Calculated properties

r²SCAN50 run on Cu2ZnSnS4 in Pmn21, Cd substituting for Zn, 1 in 4 (remark: doubtful) finished: calculated largest eigenvalue gap in the neighborhood of the Fermi level = 3.932 eV
LDA run on Sc2AgGa2 in C2/m finished: calculated electronic band gap = 0.00 eV
r²SCAN-L run on Mo6PtGa in Pm-3, neutral Ga-on-Mo antisite defect, 32-atom supercell finished: mean density of states in a window of roughly ±0.4 eV centred on EF = 0.724 states/eV per atom
PBEsol run on ScCoCuSn in F-43m, Fe substituting for Cu, 1 in 8 finished: substitution energy = -0.10 eV
r2SCAN run on MgSc2Ge2 in P4/mbm finished: a-axis length = 6.968 angstrom, c-axis lattice parameter = 3.974 angstrom, crystallographic density Dx = 4.467 g/cm^3, mean NN distance = 2.652 angstrom, shortest interatomic distance = 2.471 angstrom
r2SCAN run on Ti3W4 in R-3m, (0001) surface, 12.7 Å film finished: mean density of states in a window of roughly ±0.2 eV centred on EF = 0.798 states/eV per atom
MACE-MPA-0 (machine-learned potential) run on HfZrAg in P4/nmm (remark: doubtful: it relaxed to a cell whose proportions differ from the given one's by over 8%) finished: Hill-averaged shear modulus GH = 32.47 GPa, Young's modulus E in the Hill approximation = 88.12 GPa, single-crystal elastic constant C11 = 149.5 GPa, single-crystal elastic constant C12 = 69.33 GPa, single-crystal elastic constant C13 = 97.31 GPa, single-crystal elastic constant C33 = 105.0 GPa
PBEsol run on Mg4PtCu in I422 finished: incompressibility = 72 GPa
r²SCAN+SOC run on Pt2AuZn3 in P4/mmm, (110)-oriented surface, 6.0 Å thick finished: mean density of states in a window of roughly ±0.2 eV centred on EF = 0.365 states/eV per atom
MACE-MPA-0 (machine-learned potential) run on TiNb4C4 in I4/m finished: Hill-averaged shear modulus GH = 139.9 GPa, Young's modulus E in the Hill approximation = 353.1 GPa, single-crystal elastic constant C11 = 422.6 GPa, single-crystal elastic constant C12 = 141.6 GPa, single-crystal elastic constant C13 = 139.3 GPa, single-crystal elastic constant C33 = 560.7 GPa
HSE06 run on Ta8Rh in I4/mmm finished: mean density of states in a window of roughly ±0.4 eV centred on EF = 0.735 states/eV per atom
MACE-MPA-0 (machine-learned potential) run on SrInAlGe2 in P3m1, Ga substituting for Al, substitution level 1/9 finished: substitution energy = 0.06 eV